Simulation summary

crystal	system	method	remark	quadrupole coupling C_Q of ¹⁷O [MHz]	field-gradient asymmetry η
amorphous InGaZnO4	O atom (bonded to 1 In, 1 Ga and 1 Zn; 3.12 Å from the defect) at interstitial H (charge -1; as a hydroxyl; nearest metals Zn at 2.4 Å, Zn at 2.5 Å, Ga at 2.5 Å, Ga at 2.5 Å and In at 2.8 Å)	r2SCAN	such values missed their lab check; a learned potential made the glass; metals trap two of the electrons, and in HSE06 such forms are almost never as stable as charge +1	5.31	0.34